| Compound | Space group | Case | Functional | Remark | Result |
|---|---|---|---|---|---|
| cod adsorbed on Ru(0001) | - | cod: 1,5-cyclooctadiene | RPBE//rev-vdW-DF2 | the same calculation in rev-vdW-DF2 missed its lab check | adsorption energy (negative if bound) -0.11 eV; formation energy (against CH4(g) and H2(g)) 9.18 eV |
| bare NiAl (110) substrate | - | I atom (bonded to Si, and to Ni of the surface) of intact adsorbed SiI4, 1.08 nm⁻² coverage | r²SCAN on r²SCAN+rVV10 geometries | at best metastable, as a reacted form is lower | Bader charge of I (ground state) -0.30 e; Bader charge of I (with the core hole, counting its charge) 0.01 e; adsorbate's gain of Bader electrons with the core hole (which overstates the charge transfer) 0.82 |
| Nb5Se4 | I4/m | r2SCAN-relaxed structure | r²SCAN + Boltzmann transport with a constant mean free path | this method missed its lab check | ordinary weak-field Hall coefficient at 295 K (negative if electron-like) (field along a) -1.86 ×10⁻¹⁰ m³/C; ordinary weak-field Hall coefficient at 295 K (negative if electron-like) (field along c) -6.27 ×10⁻¹⁰ m³/C; ordinary weak-field Hall coefficient at 295 K (negative if electron-like) (averaged over directions) -3.33 ×10⁻¹⁰ m³/C |
| gas-phase dissociation ZnEt2(PMe3)⁻ (in loosely held pieces) → ZnEt(PMe3) + C2H5⁻ | - | - | ωB97M-V//ωB97X-D3(BJ) | not checked against measurements; the ion is at best metastable; a dipole-bound anion wouldn't show in this basis | dissociation energy at 0 K 2.52 eV |
| bond scission of adsorbed OC(O)CC(O)CF2O that gives CF2C(O)CC(O)O* and O* on copper (111) | - | - | optB88-vdW//rev-vdW-DF2 | the same calculation in rev-vdW-DF2 missed its lab check | activation barrier from the adsorbed reactant 1.30 eV |
| displacement of one H2O from aqueous [Al(H2O)6]³⁺ by SO3²⁻ to form [Al(SO3)(H2O)5]⁺ | - | ligand, in any protonation state: sulfite | r²SCAN-D4/SMD//B3LYP-D4 with 12 explicit outer waters | the same calculation in ωB97M-V/SMD missed its lab check; the method's mean absolute error on like measurements is 1.9 log units | log10 of the binding constant at 25 °C 9.1 |
| OH-terminated amorphous HfO2 (6.7 OH nm⁻²) | - | tetrakis(dimethylamido)hafnium adsorbed on a full inhibitor layer of trimethoxy(phenyl)silane (bound by SiPh(OMe)3 + H* → SiC8H11O2* + CH4O; 2.5 per nm²), 1.19 nm² surface unit cell, gas-phase pressure of 10 Pa | transition-state theory on r²SCAN+rVV10 | not checked against measurements; one patch of a glass that a learned potential made; with estimated vibrations | log10 of the equilibrium fractional coverage by the intact molecule, ignoring reactions (250 °C) -7.8 |
| orthorhombic Pca2_1 HfO2 with La and Y on 6.25% and 6.25% of the cation sites and compensating V_O on 3.12% of the O sites | - | no applied stress, one quasirandom Hf28La2Y2O62 supercell, lowest-energy route found for polarity inversion of 32 f.u., path unconstrained | HSE06 on r²SCAN+rVV10 geometries | - | calculated band gap (at the transition state) 5.54 eV |